HSE run on α-aluminium oxide, aluminum vacancy paired with substitutional zinc on the aluminum site (remark: Zn_Al–v_Al(+2) can rearrange into a lower defect; Zn_Al–v_Al(+1) can rearrange into a lower defect; Zn_Al–v_Al can rearrange into a lower defect) finished: transition level above valence band (+2/+1) = 0.39 eV, transition level below conduction band (+2/+1) = 7.72 eV
r²SCAN with HSE06 band edges run on rhombohedral Y6WO12 (yttrium tungsten oxide) [R-3], tungsten-on-yttrium antisite defect finished: unpaired electrons (charge +3) = 0.00, unpaired electrons (charge +2) = 1, unpaired electrons (charge +1) = 2, unpaired electrons (charge 0) = 3
r²SCAN with HSE06 band edges run on huntite CaMg3(CO3)4, interstitial oxygen, growth conditions giving the lowest defect formation energy (remark: further charges may be stable) finished: formation energy with Fermi level at valence band top (charge 0) = 3.60 eV, formation energy with Fermi level at valence band top (charge -1) = 5.96 eV, formation energy with Fermi level at valence band top (charge -2) = 9.21 eV
HSE run on Zn2Sn2AsP3 [C2], Zn vacancy finished: transition level above valence band (+2/+1) = 0.44 eV, transition level below conduction band (+2/+1) = 0.96 eV
HSE run on orthorhombic GaAl4Sb5 (gallium aluminum antimonide) [Imm2], aluminum vacancy, crystallographic site 4d, (x, y, z) = (0, 0.4, 0.0) (remark: further charges may be stable) finished: transition level above valence band (+1/-1) = 0.41 eV, transition level below conduction band (+1/-1) = 1.19 eV
r²SCAN+rVV10 run on tetragonal Rb2HgSnTe4 (rubidium mercury tin telluride) [I-42m], (100) surface, outermost layer 2 Te, subsurface Rb2HgSn, from the bulk band edges finished: ionization energy = 5.40 eV
HSE run on monoclinic gallia, substitutional lithium on the gallium site paired with substitutional carbon on the oxygen site (remark: C_O–Li_Ga(+4) has rearranged away from the named sites) finished: net spin moment (charge +4) = 0 μB
r²SCAN run on orthorhombic Ru2Ge3 (ruthenium germanide) [Pbcn], (010) surface, outermost layer Ru, subsurface RuGe2 finished: tensile surface stress averaged over directions = 0.2 N/m
DD-RSH-CAM run on triclinic Bi7Ta3O18 (bismuth tantalum oxide) [P1], oxygen vacancy, at (0.32, 0.47, 0.93), Wyckoff 1a (remark: further charges may be stable) finished: transition level above valence band (+2/0) = 2.95 eV, transition level below conduction band (+2/0) = 1.25 eV
HSE run on tetragonal BeCdSn2As4 (beryllium cadmium tin arsenide) [I-4], substitutional lithium on the beryllium site finished: transition level above valence band (0/-1) = 0.02 eV, transition level below conduction band (0/-1) = 0.81 eV
r²SCAN with HSE06 band edges run on monoclinic Ag2P3 (silver phosphide) [C2/m], substitutional selenium on the phosphorus site, 8j site at (0.17, 0.38, 0.68), most favorable growth conditions for the defect finished: formation energy with Fermi level in mid gap = 1.02 eV
r²SCAN+rVV10 with HSE06 band edges run on BaSr2As2 [P-3m1], O on As's site finished: unpaired electrons (charge +1) = 0.00, unpaired electrons (charge 0) = 1
r²SCAN+U run on (010)-oriented Tutton salt Rb2Mn(SO4)2·6H2O surface, outermost layer O, subsurface H finished: moment within spheres of topmost atoms (Mn) = 4.28 μB
r²SCAN run on Heusler Co2ZrSn, neutral zirconium vacancy, Zr-rich regime (remark: ends as Co on Zr's site beside a vacancy of Co) finished: unrelaxed formation energy = 4.81 eV, change of net moment = 2.3 μB
r²SCAN+rVV10 run on tetragonal La5ZnTe4 (lanthanum zinc telluride) [I4/m], (110) surface, outermost layer LaTe, subsurface Te finished: outer atoms move out from slab middle (La) = -0.23 Å, outer atoms move out from slab middle (Te) = 0.14 Å
r²SCAN run on (Lu0.65In0.35)2Si2O7 [C2/m], random alloy finished: mean nearest neighbour distances (Lu–O) = 2.22 Å, mean nearest neighbour distances (In–O) = 2.18 Å
r²SCAN run on hexagonal CoNb4S8 (cobalt niobium sulfide) [P63/mmc], (10-11) surface, outermost layer a half-occupied layer of S, subsurface 2 S and 4 Nb finished: work function = 5.26 eV
DD-RSH-CAM run on monoclinic As2SeS2 [P21/c], substitutional fluorine on the selenium site finished: transition level above valence band (+1/0) = 1.20 eV, transition level below conduction band (+1/0) = 0.75 eV, transition level above valence band (0/-1) = 1.51 eV, transition level below conduction band (0/-1) = 0.45 eV
HSE run on 2H-molybdenum(IV) sulfide, substitutional copper on the molybdenum site finished: zero phonon line (hole capture at charge -2) = 1.11 eV, relaxation energy (hole capture at charge -2) = 0.04 eV, emission peak if radiative (hole capture at charge -2) = 1.07 eV, emission width at 300 K (hole capture at charge -2) = 0.11 eV
r²SCAN run on SrN2 [I4/mmm], (001) surface, ending in N over Sr finished: tensile surface stress averaged over directions = 1.1 N/m
r²SCAN+rVV10 with HSE06 band edges run on rhombohedral tin sesquioxide [R-3], substitutional chlorine on the oxygen site, growth conditions giving the lowest defect formation energy (remark: further charges may be stable) finished: formation energy with Fermi level in mid gap = 1.39 eV
r²SCAN with HSE06 band edges run on SrP2 [P21/c], S on P's site, site 4e at 0.29 0.63 0.93, in the growth that favours it most finished: formation energy with Fermi level in mid gap = 2.32 eV
HSE run on angelellite (Fe4O3(AsO4)2) [P-1], (1-11) surface, outermost layer O, subsurface FeO, from the bulk band edges finished: ionization energy = 8.65 eV
r²SCAN+U run on ZnMnSiO4 [Cmcm], (001) surface, ending in half a plane of Mn over O finished: surface energy = 1.05 J/m²